{"compound": "CaF2-type cobalt disilicide", "system": "zinc-for-cobalt substitution, on 1 of 8 sublattice sites", "method": "DFT-PBE", "substitution energy E_sub [eV]": 2.36}
{"compound": "InGa4Sb5", "space_group": "R3m", "system": "(11-20) surface, 8.9 Å film", "method": "DFT-PBE", "valence band maximum below the vacuum level [eV]": 4.55}
{"compound": "OsGa3", "space_group": "P42/mnm", "system": "(001) surface, 16.9 Å film", "method": "DFT-PBEsol", "work function [eV]": 4.64}
{"compound": "MgCdZn4O5Cl", "space_group": "P1", "system": "far pair", "method": "r2SCAN+D3(BJ)+SOC", "remark": "doubtful: it includes the strain energy of another functional's geometry", "defect pairing energy (negative when pairing is favourable) [eV]": 0.067}
{"compound": "titanium orthosilicate", "space_group": "F-43m", "system": "bismuth-for-titanium substitution, on 1 of 4 sublattice sites", "method": "DFT-PBE", "calculated width of the largest electronic gap close to E_F [eV]": 2.619, "calculated HOMO-LUMO energy gap ΔE_HL [eV]": 0.577}
{"compound": "Ni2Cu3", "space_group": "C2/m", "system": "(001) surface, 11.8 Å film", "method": "DFT (LDA)", "remark": "doubtful: it includes the strain energy of another functional's geometry", "γ_surf [J/m²]": 2.85}
{"compound": "(10-10) Al6As5P surface", "space_group": "P31m", "system": "slab thickness = 6.0 Å", "method": "SCAN", "electron affinity (EA) [eV]": 4.47}
{"compound": "(11-20) In2GaAlSb4 surface", "space_group": "R3m", "system": "slab thickness = 11.4 Å", "method": "DFT-PBE", "γ_surf [J/m²]": 0.38}
{"compound": "rock-salt PbSe", "space_group": "Fm-3m", "system": "(110) surface, 4.4 Å film", "method": "DFT (LDA)", "remark": "doubtful: it includes the strain energy of another functional's geometry", "γ_surf [J/m²]": 0.34}
{"compound": "Ga6As5Sb", "space_group": "R3", "system": "silicon-for-gallium substitution (site 3 of 4), on 1 of 12 sublattice sites", "method": "r2SCAN+D3(BJ)", "remark": "doubtful: it includes the strain energy of another functional's geometry", "substitution energy E_sub [eV]": 1.78}
{"compound": "Li7TaO6", "space_group": "R3", "system": "nickel-for-lithium substitution (site 3 of 3), with 14.3% nickel", "method": "HSEsol", "remark": "doubtful", "calculated width of the largest electronic gap close to E_F [eV]": 3.313}
{"compound": "(100) theta-Al2Cu surface", "space_group": "I4/mcm", "system": "slab thickness = 9.1 Å", "method": "DFT-PBE", "density of states N(E) averaged over approximately E_F ± 0.2 eV [states/eV per atom]": 0.380}
{"compound": "WMoO6", "space_group": "P4mm", "system": "neutral molybdenum vacancy, relative to the pure elements, supercell of 32 atoms", "method": "DFT-PBE", "remark": "doubtful: it includes the strain energy of another functional's geometry", "energy of formation [eV]": 15.43}
{"compound": "calcium fluoride", "space_group": "Pnma", "system": "indium-for-calcium substitution, on 1 of 8 sublattice sites", "method": "DFT-PBE", "unit-cell parameter a [Å]": 6.044, "unit cell dimension b [Å]": 3.668, "c [Å]": 7.133, "⟨d_NN⟩ (dopant site, 7-fold coordination) [Å]": 2.420, "volume change per atom [%]": 1.885}
{"compound": "perovskite barium stannate", "system": "neutral interstitial lithium atom, relative to the pure elements, supercell of 35 atoms", "method": "PBE+D3(BJ)", "remark": "doubtful: it includes the strain energy of another functional's geometry", "energy of formation [eV]": 0.27}
{"compound": "wurtzite beryllium oxide", "method": "DFT-PBEsol", "unit-cell parameter a [Å]": 2.696, "c [Å]": 4.378, "measured": "a = 2.7 Å (hP4)"}
{"compound": "Mg3ZnIn2", "space_group": "Amm2", "method": "DFT-PBEsol", "density of states N(E) averaged over approximately E_F ± 0.4 eV [states/eV per atom]": 0.386}
{"compound": "alpha-quartz BeF2", "space_group": "P3121", "method": "r2SCANh", "calculated width of the largest electronic gap close to E_F [eV]": 10.13, "calculated HOMO-LUMO energy gap ΔE_HL [eV]": 10.13}
{"compound": "(11-20) InAlPSb surface", "space_group": "P3m1", "system": "slab thickness = 8.5 Å", "method": "DFT-PBE", "average distance from each atom to its closest neighbor [Å]": 2.513, "z_max − z_min of the slab's atomic positions [Å]": 7.702, "minimum interatomic distance [Å]": 2.354}
{"compound": "Ga2Al2GeO8", "space_group": "C2/m", "system": "(001) surface, 15.2 Å film", "method": "DFT-PBEsol", "valence band maximum below the vacuum level [eV]": 6.76}
{"compound": "TaNb3As2P2", "space_group": "Cm", "system": "S substituting for P (next to 6 Nb), 16.7% S", "method": "DFT-PBE", "density of states N(E) averaged over approximately E_F ± 0.4 eV [states/eV per atom]": 0.255}
{"compound": "thortveitite-type cadmium pyrovanadate", "method": "DFT-PBE", "formation enthalpy [eV atom⁻¹]": -1.97}
{"compound": "(11-20) BaSrF4 surface", "space_group": "R-3m", "system": "slab thickness = 8.6 Å", "method": "HSE06@PBE", "valence band maximum below the vacuum level [eV]": 8.24}
{"compound": "(001) Ga2Ge2O7 surface", "space_group": "C2/c", "system": "slab thickness = 13.9 Å", "method": "DFT (LDA)", "electron affinity (EA) [eV]": 5.09}